First-principles data

Q: What does r2SCAN+rVV10 give for Mn2Rh3Ge in I4/mmm?
A: The calculated band gap is 0.00 eV.